Calculated properties

When NbTiCa2N4 [P2/m] is calculated with r2SCAN, the Nb–N nearest-neighbor distance is 2.14 Å, the Ti–N nearest-neighbor distance is 2.15 Å and the Ca–N nearest-neighbor distance is 2.41 Å.
We ran HSE06 on NpAgRbBr6 [P-31c] and found that its calculated smallest direct gap is 2.37 eV.
We ran r2SCAN+rVV10 on BiLa3Na4S8 [R-3m] and found that its effective mass of conduction electrons within the a–b plane is 0.58 mₑ and its effective mass of electrons along the crystallographic c axis is 1.0 mₑ.
We ran r2SCAN on Y6Co2Pt [Immm] and found that its Fermi-level density of states g(EF) in the presence of SOC is 0.80 per eV per atom and its cohesive energy with SOC is 4.65 eV/atom.
We ran r2SCAN+U+rVV10 shifted to the HSE06 gap on V2HgRbBr8 [C2/m] and found that its zero-frequency electronic refractive index is 2.15, its ε_inf is 4.64, its RI at 589 nm is 1.88, its zero-frequency electronic birefringence Δn(0) is 0.090, its Δn at 589 nm is 0.210 and its photon energy at which the direct absorption coefficient reaches 1 μm⁻¹ is 0.99 eV.
We ran r2SCAN on Zn6Cu3Pd [P2_1/m] and found that its Pd 4d orbital occupancy per atom is 9.6, its Pd 4d-band center vs. EF (occupied states) is -3.43 eV, its Cu 3d orbital occupancy per atom is 9.8, its Cu 3d-band center vs. EF (occupied states) is -3.46 eV, its Zn 3d orbital occupancy per atom is 10 and its Zn 3d-band center vs. EF (occupied states) is -7.80 eV.
When Yb4O4Se3 [C2/m] is calculated with r2SCAN, the magnetization is 0.21 T and the P(EF) is -91 %.
When zinc metagermanate [C2/c] is calculated with r2SCAN shifted to the HSE06 gap, the photon energy at which the direct absorption coefficient reaches 1 μm⁻¹ is 4.40 eV, the calculated absorption onset relative to the band gap is 0.53 eV, the photon energy at which the direct absorption coefficient reaches 10 μm⁻¹ is 5.37 eV, the 589 nm absorption coefficient due to k-conserving transitions is 0.00 per μm and the η_max of an ideal 0.5 μm thick solar cell (direct transitions only) is 0.0 %.
We ran r2SCAN on CuPt6Ba2Si [R-3m] and found that its bulk modulus B0 is 122 GPa.
When CrSrKCl6 [P-31c] is calculated with r2SCAN+U+rVV10 shifted to the HSE06 gap, the photon energy at which the direct absorption coefficient reaches 1 μm⁻¹ is 4.37 eV, the calculated absorption onset relative to the band gap is 0.05 eV, the photon energy at which the direct absorption coefficient reaches 10 μm⁻¹ is 4.99 eV, the 589 nm absorption coefficient due to k-conserving transitions is 0.00 per μm and the η_max of an ideal 0.5 μm thick solar cell (direct transitions only) is 0.0 %.
When Bi2Au2K3Rb [Pm] is calculated with r2SCAN+rVV10, the Bi 6s orbital occupancy per atom is 1.8, the centroid of the occupied Bi 6s PDOS (E_VBM = 0) is -10.17 eV, the Bi 6p orbital occupancy per atom is 4.3 and the centroid of the occupied Bi 6p PDOS (E_VBM = 0) is -1.30 eV.
We ran r2SCAN+U on V4Al2O9 [C2/c] and found that its effective hole mass parallel to b is 4.9 mₑ and its hole effective mass along [001] is 17 mₑ.